compound	symmetry	method	result
LaGa2Sn	P4/mmm	DFT-r2SCAN	N(EF) with SOC 0.56 per eV per atom
Mg2Pd3Pt4	C2/m	DFT-r2SCAN	N(EF) with SOC 0.73 per eV per atom
LaYbOs2Si2	P4mm	DFT-r2SCAN	N(EF) with SOC 1.15 per eV per atom
BaIr4Sn6	I-42m	DFT-r2SCAN	N(EF) with SOC 0.20 per eV per atom
Y6BiSb2As3	C2/m	r2SCAN+rVV10	N(EF) with SOC 0.13 per eV per atom
LiNpN2	I41/amd	DFT-r2SCAN	N(EF) with SOC 0.37 per eV per atom
ZrNiPt2	I4/mmm	DFT-r2SCAN	N(EF) with SOC 0.45 per eV per atom; cohesive energy with SOC 5.97 eV per atom
MnCoPt6	C2/m	DFT-r2SCAN	N(EF) with SOC 0.90 per eV per atom; cohesive energy with SOC 5.09 eV per atom
Ag2ReCl7	C2/c	r2SCAN+rVV10	N(EF) with SOC 0.30 per eV per atom
Ba2AgZn3Sn4	P-4m2	DFT-r2SCAN	N(EF) with SOC 0.29 per eV per atom
PtCu3	I4/mmm	DFT-r2SCAN	N(EF) with SOC 0.32 per eV per atom; cohesive energy with SOC 4.34 eV per atom
Cr4Pt15Cu	P4/mmm	DFT-r2SCAN	N(EF) with SOC 1.20 per eV per atom; cohesive energy with SOC 5.03 eV per atom
ScMgPdPt	P4mm	DFT-r2SCAN	N(EF) with SOC 0.43 per eV per atom
BaIrIn	C2/m	DFT-r2SCAN	N(EF) with SOC 0.57 per eV per atom
Pd7SnSb2As2	I4/mmm	DFT-r2SCAN	N(EF) with SOC 0.29 per eV per atom
Ti4Ta2Al3C3	C2/c	DFT-r2SCAN	N(EF) with SOC 0.35 per eV per atom; cohesive energy with SOC 6.36 eV per atom
PtAuGa	Imm2	DFT-r2SCAN	N(EF) with SOC 0.34 per eV per atom
HfPd8Ga2	C2/m	DFT-r2SCAN	N(EF) with SOC 0.43 per eV per atom
KCu2SnF8	P-1	r2SCAN+U	N(EF) with SOC 0.38 per eV per atom
TaV2InC2	P63/mmc	DFT-r2SCAN	N(EF) with SOC 0.48 per eV per atom
La3Mg3Ir	Fd-3m	DFT-r2SCAN	N(EF) with SOC 0.85 per eV per atom; cohesive energy with SOC 3.67 eV per atom
Au6Sn2Sb	C2/m	DFT-r2SCAN	N(EF) with SOC 0.33 per eV per atom
AuSb2As2	C2/m	r2SCAN+rVV10	N(EF) with SOC 0.31 per eV per atom
YMgPt2	P4/mmm	DFT-r2SCAN	N(EF) with SOC 0.38 per eV per atom; cohesive energy with SOC 5.05 eV per atom